Simulation summary

| Formula | Space group | System | Method | Remark | ⁷³Ge A-tensor principal component with the smallest absolute value [MHz] | Germanium-73 hyperfine tensor eigenvalue with the middle absolute value [MHz] | Germanium-73 hyperfine interaction along the principal axis of strongest coupling [MHz] |
|---|---|---|---|---|---|---|---|
| rutile GeO2 | P42/mnm | Tc on Ge's site, charge +2, spin 1/2, about D2h symmetry, nucleus: Ge with 6 O at 1.85 to 1.99 Å, 3.5 Å from the atom with the most spin, mean of 4 alike | HSE06 | the isotropic part lacks core polarization | -2.93 | -2.99 | -3.96 |
| zinc-blende SiGe | F-43m | Pd on Si's site, an ordered alloy, charge -1, spin 1/2, about C1 symmetry, nucleus: Ge with 3 Si at 2.38 to 2.41 Å and 1 Pd at 2.42 Å, 2.42 Å from the atom with the most spin | HSE06 | not the lowest state that a search found; the ground state is unsure; sensitive to the k-mesh; rough, as it's sensitive to the k-mesh; the isotropic part lacks core polarization | -92.5 | -93.1 | -122 |